Calculated properties

YScAl₂N₄ (Pmmm) by PBEsol (remark: doubtful: the cell and its end members may not have kept one structure) → formation energy referenced to the Pmmm phases of YSc₃N₄ and YAl₃N₄ 141.0 meV/atom
YSc₂AlN₄ (Pmm2) by r2SCAN (remark: doubtful: the cell and its end members may not have kept one structure) → formation energy referenced to the Pmmm phases of YSc₃N₄ and YAl₃N₄ 75.49 meV/atom